Simulation summary

crystal & system & theory & remark & result \\
\hline
vacant O site near the junction of Al2O3 with the (001) surface of Ge & 0.6 Å into amorphous Al2O3 from interface 2, the lower Ge(001) face against Al2O3, site bonded to 1 Al + 2 Ge & HSE06 & one site in one model; shallow levels aren't counted & stable charge state throughout the Ge band gap 0.00 e \\
perovskite CaTiO3 with 2 Bi substituting for Ca and 1 Ca vacancy per 8 formula units & stress-free Pm cell, most stable ordering found, pseudocubic frame with a ≤ b ≤ c, single-domain state at 0 K, strain held fixed & LDA & the same calculation in r2SCAN+rVV10 missed its lab check; the perovskite cell's tilts and polarity may come from its cation order; the cell is polar, so this may be a frozen ferroelectric's response; r2SCAN+rVV10 overestimates undoped CaTiO3's permittivity & mean zero-frequency dielectric permittivity ε(0) 135; static relative permittivity along the a axis 140; static dielectric constant along b 151; c-axis static κ 115 \\